Calculated properties

diamond-cubic germanium, nearest-neighbor In$_{Ge}$–S$_{Ge}$ pair, at the measured lattice, charge 0, spin 1/2, about C3v symmetry, nucleus: Ge with 4 Ge at 2.45 Å, 7.93 Å from the atom with the most spin, mean of 6 alike by HSE06 (remark: the cell is far too small for this state; sensitive to the k-mesh; the isotropic part lacks core polarization) -> ⁷³Ge hyperfine principal value A$_{1}$ (ordered by increasing magnitude) -11.8 MHz, ⁷³Ge hyperfine principal value A$_{2}$ (ordered by magnitude) -12.0 MHz, largest-magnitude principal value of the ⁷³Ge hyperfine tensor -12.6 MHz